DFT results

Crystal; Symmetry; Case; Theory; Remark; Result
Y2Ir6Al3B; P-6m2, #187; -; DFT-PBEsol; -; formation enthalpy -0.69 eV atom⁻¹
MnRh6Cd4In; Amm2, #38; -; DFT-PBEsol; -; mean atomic volume 15.6 A^3/atom
MgLuNO; P4/mmm, #123; -; DFT-PBEsol; -; "elastic stiffness coefficient c44 132.1 GPa; Poisson's ratio (Voigt–Reuss–Hill average) 0.190; polycrystalline longitudinal elastic wave velocity v_l 6.481 km/s; shear sound speed (polycrystalline) 4.008 km/s; θ_D^el 578.8 K"
G-phase Ti6Ni7Al16; -; -; DFT (LDA); -; density of states within about 0.4 eV of the Fermi energy 0.445 states/eV per atom
La5Ag2Sn; I4/mcm, #140; substitutional K on the La site (12-fold site), 1 in 20; DFT-PBEsol; -; ΔE_sub 1.23 eV
NbMo3S3Se5; Cm; neutral S vacancy (next to 3 Mo), 24-atom cell, from the pure elements; r2SCAN+rVV10; -; defect formation enthalpy ΔH_f 3.64 eV
Sc3CAs; Cmcm; -; r2SCAN+SOC; -; density of states within about 0.4 eV of the Fermi energy 0.663 states/eV per atom
ScCu2AlGa2; Cccm, #66; -; DFT-PBEsol; -; incompressibility 109 GPa
LiCu3Cl4; I-42m, #121; -; DFT (r2SCAN); -; electron band mass 0.35 mₑ
RuWO5; Amm2, #38; neutral O vacancy defect (next to 2 Ru and 1 W), 28-atom cell; DFT (r2SCAN); -; "average outward displacement of the defect's nearest neighbors -0.034 angstrom; maximum host-atom displacement 0.123 angstrom"
ordered HfSb0.5As0.25P0.25; P-3m1, #164; -; DFT (r2SCAN); -; density of states within about 0.2 eV of the Fermi energy 0.211 states/eV per atom
Ti2W3; -; (0001) film, about 9 Å thick ({111} on the underlying cubic axes), with Ge for the outermost Ti; DFT-PBEsol; -; computed band gap 0.00 eV
GeSi5 (001) surface; P2/c, #13; 4.1 Å film, hydrogen-capped; hybrid DFT (HSE06); -; computed smallest direct gap 3.900 eV
Mg5PdAg4; P4/mmm; (110) surface, 9.2 Å film; SOGGA; doubtful: it includes the strain energy of another functional's geometry; E_surf 1.13 J/m2
Ir3Rh; -; (111) film, about 9 Å thick; HISS; doubtful; work function 5.41 eV
ZrTiPd (101) surface; P4/mmm, #123; 12.2 Å film; DFT (r2SCAN); -; E_surf 2.04 J/m2